Zn7CdS4Se4 [P3m1, #156]; PBEsol; calculated lowest direct band-gap energy E_dir: 0.782 eV
delafossite copper gallium oxide, uniaxial [0001] strain of +0.8%; r2SCAN; unit cell dimension a: 2.959 angstrom; cell parameter along the c axis: 17.29 angstrom; crystallographic density D_x: 6.281 g/cm³; mean nearest-neighbour distance: 1.894 angstrom; minimum distance from Cu to its nearest neighbors: 1.862 angstrom; longest Cu–X distance (X = first-shell neighbor): 1.862 angstrom [experiment: unstrained CuGaO2 (R-3m): density = 6.034 g/cm³ (X-ray); unstrained CuGaO2 (delafossite, R-3m): a = 2.98 Å]
MoSrF6 [I4/m, #87], uniaxial [110] strain of -2%; r2SCAN (remark: doubtful: the cells may differ in a second way, such as a distortion that only some of them made, so their differences needn't come from the stated change); strain energy: -17.34 meV atom⁻¹
Hg3CdSe2Te2 [Cmm2, #35]; mBJ; hole effective mass (harmonic mean over directions): 0.107 m₀
AlInB2N4 [Pm, #6], in the unit cell of GaAlB2N4; M05; calculated VBM–CBM gap: 5.00 eV
MgZnSe2 [P3m1]; PBEsol; lowest zone-center optical phonon frequency (negative if imaginary): 50.17 1/cm; mean electronic dielectric constant ε_∞: 6.024; directionally averaged long-wavelength refractive index: 2.454
PtTe2 [P-3m1], +1.5% shear strain between [1-100] and [11-20]; HSEsol; lowest zone-center optical phonon frequency (negative if imaginary): 113.7 1/cm
GaB2N2P [P3m1, #156], in the unit cell of AlB2N2P; HSE06+D3(BJ); calculated VBM–CBM gap: 0.00 eV